* hydroxylated anatase TiO2(001) surface (4.7 terminal OH/nm²), Ti atom (in C8H20N2Ti; bonded to 2 N, and to 2 O of the surface) of the adsorbed product of the step O-H* + O-Ti(NEt2)3* → (O)2Ti(NEt2)2* + HNEt2 (earlier: Ti(NEt2)4 binds at O-H and loses NEt2 as HNEt2), adsorbed at an areal density of 0.78/nm²: r²SCAN ΔSCF on r²SCAN+rVV10 geometries (remark: its lab check passed, but had no case like this; the real surface's full reconstruction is left out; its calibration, in a metal, may not carry over; the product may have lower forms; less sure for a transition metal in a compound) core-level Ti 2p3/2 binding energy (from the vacuum level of the adsorbate-free surface, calibrated to one measured line) 461.88 eV
* bare (0001)-oriented titanium surface, surface Ti atom (bonded to 9 Ti, and to Cl and Si of the adsorbate; 0.1 Å above the adsorbate-free surface's top heavy atom) beside reacted SiMe3Cl (split into C3H7Si (on Ti), 2 × H (on Ti) and Cl (on Ti)), adsorbed at an areal density of 0.84/nm²: r²SCAN ΔSCF on r²SCAN+rVV10 geometries (remark: its lab check passed, but had no case like this; other products may be lower) core-level Ti 2p3/2 binding energy (from the Fermi level, calibrated to one measured line) 453.79 eV, core-level Ti 2p3/2 binding-energy shift (relative to the substrate's own line) 0.07 eV, initial-state part of the Ti 2p3/2 shift (relative to the substrate's own line) 0.25 eV, final-state (screening) part of the Ti 2p3/2 shift (relative to the substrate's own line) -0.18 eV
* clean C54-TiSi2(001), surface Ti atom (bonded to 8 Si, and to 2 C of the adsorbate; level with the adsorbate-free surface's top heavy atom) beside intact adsorbed C2H2, adsorbed at an areal density of 0.64/nm²: r²SCAN ΔSCF on r²SCAN+rVV10 geometries (remark: its lab check passed, but had no case like this; the thin slab distorts; the surface is metastable, as it has a lower form; its calibration, in a metal, may not carry over) core-level Ti 2p3/2 binding energy (from the Fermi level, calibrated to one measured line) 453.69 eV
* bare (100) face of TiN, surface Ti atom (bonded to 5 N, and to Cl of the adsorbate; level with the adsorbate-free surface's top heavy atom; one of 3 alike) beside intact adsorbed InCl3, adsorbed at an areal density of 0.86/nm²: RPBE ΔSCF on r²SCAN+rVV10 geometries (remark: its lab check passed, but had no case like this; partly dissociated, with a bond stretched by over 18%; its calibration, in a metal, may not carry over) core-level Ti 2p3/2 binding energy (from the Fermi level, calibrated to one measured line) 455.09 eV